{"formula": "R3m MoS2(0001) on I-42m Cu2HgSiTe4(103)", "xc": "r2SCAN+rVV10 with HSE06 band edges", "valence band lineup (MoS2 measured from Cu2HgSiTe4) [eV]": -0.733, "conduction band lineup (MoS2 measured from Cu2HgSiTe4) [eV]": -0.0155}
{"formula": "I-42m Zr3GeO8(001) on Ia-3 Lu2O3(100)", "xc": "r2SCAN+rVV10 with HSE06 band edges", "valence band lineup (Zr3GeO8 measured from Lu2O3) [eV]": -0.951, "conduction band lineup (Zr3GeO8 measured from Lu2O3) [eV]": -0.951}
{"formula": "BaSnO3(100) (Pm-3m) covered by BN(100) (F-43m)", "xc": "r2SCAN+rVV10 with HSE06 band edges", "valence band lineup (BN measured from BaSnO3) [eV]": 0.681, "conduction band lineup (BN measured from BaSnO3) [eV]": 3.89}
{"formula": "F-43m InSb(110) on F-43m AlAs(110)", "xc": "r2SCAN+rVV10 with HSE06 band edges", "valence band lineup (InSb measured from AlAs) [eV]": 0.961, "conduction band lineup (InSb measured from AlAs) [eV]": -0.930}
{"formula": "Si(100) (Fd-3m) covered by MoO3(100) (Pnma), fit 3", "xc": "r2SCAN+rVV10 with HSE06 band edges", "valence band lineup (MoO3 measured from Si) [eV]": -2.14, "conduction band lineup (MoO3 measured from Si) [eV]": -0.0487}
{"formula": "F-43m CdTe(110) on F-43m InSb(110)", "xc": "r2SCAN+rVV10 with HSE06 band edges", "valence band lineup (CdTe measured from InSb) [eV]": -0.737, "measured": "the interface of InSb with CdTe: valence band offset = 0.87 eV (in size, (100) face, room temperature deposit, not ordered, abrupt interface, soft X-ray photoemission)"}
{"formula": "NbFeSb(100) (F-43m) covered by TlAsS2(001) (P21/c)", "xc": "r2SCAN+rVV10 with HSE06 band edges", "valence band lineup (TlAsS2 measured from NbFeSb) [eV]": -0.180, "conduction band lineup (TlAsS2 measured from NbFeSb) [eV]": 0.720}
{"formula": "Fm-3m Ar(100) on Fm-3m BaS(100)", "xc": "r2SCAN+rVV10 with HSE06 band edges", "valence band lineup (Ar measured from BaS) [eV]": -6.06, "conduction band lineup (Ar measured from BaS) [eV]": 1.29}
{"formula": "MoTe2(0001) (P63/mmc) covered by SiC(111)B (F-43m)", "xc": "r2SCAN+rVV10 with HSE06 band edges", "valence band lineup (SiC measured from MoTe2) [eV]": -0.0564, "conduction band lineup (SiC measured from MoTe2) [eV]": 0.959}
{"formula": "Si(111) (Fd-3m) covered by NaF(100) (Fm-3m), fit 3", "xc": "r2SCAN+rVV10 with HSE06 band edges", "valence band lineup (NaF measured from Si) [eV]": -6.19, "conduction band lineup (NaF measured from Si) [eV]": 1.53}
{"formula": "I4/mmm BaO2(001) on I4/mmm Ba4As2O(001)", "xc": "r2SCAN+rVV10 with HSE06 band edges", "valence band lineup (BaO2 measured from Ba4As2O) [eV]": -2.27, "conduction band lineup (BaO2 measured from Ba4As2O) [eV]": 0.454}
{"formula": "F-43m SiC(110) on Pbcn AlTaO4(010)", "xc": "r2SCAN+rVV10 with HSE06 band edges", "valence band lineup (SiC measured from AlTaO4) [eV]": 2.92, "conduction band lineup (SiC measured from AlTaO4) [eV]": 0.157}
{"formula": "P4/mmm K2PtCl4(111) on Fm-3m MgSe(100)", "xc": "r2SCAN+rVV10 with HSE06 band edges", "valence band lineup (K2PtCl4 measured from MgSe) [eV]": -1.41, "conduction band lineup (K2PtCl4 measured from MgSe) [eV]": -0.880}
{"formula": "Al2O3(11-23) (R-3c) covered by CaCO3(10-14) (R-3c)", "xc": "r2SCAN+rVV10 with HSE06 band edges", "valence band lineup (CaCO3 measured from Al2O3) [eV]": 1.10, "conduction band lineup (CaCO3 measured from Al2O3) [eV]": 0.0407}
{"formula": "ScPdSb(110) (F-43m) covered by GaAs(110) (F-43m)", "xc": "r2SCAN+rVV10 with HSE06 band edges", "valence band lineup (GaAs measured from ScPdSb) [eV]": -0.777, "conduction band lineup (GaAs measured from ScPdSb) [eV]": 0.128}
{"formula": "P2/c ScNbO4(110) on P21/c Mg3P2O8(011)", "xc": "r2SCAN+rVV10 with HSE06 band edges", "valence band lineup (ScNbO4 measured from Mg3P2O8) [eV]": -0.433, "conduction band lineup (ScNbO4 measured from Mg3P2O8) [eV]": -2.54}